crystal & case & functional & remark & result \\
\hline
MoOCl4 adsorbed on bare CoSi2(111), ending in a Si-Co-Si trilayer & coverage 0.91 per nm², intact & vdW-DF2 & partly dissociated, with a bond stretched by over 18%; at best metastable, as a reacted form is lower in r2SCAN+rVV10 & shortest O(adsorbate)-Si(surface) bond length 1.68 Å \\
OH on the Ni-terminated (100) surface of δ-Ni₂Si (axes b < a < c) bearing 13.4 Si atoms per nm² & cell cross-section 1.05 nm^2 & rev-vdW-DF2 & the surface itself rearranges & shortest adsorbate-to-substrate O–Si bond distance 1.65 Å; d_O–H of the adsorbed species 0.98 Å \\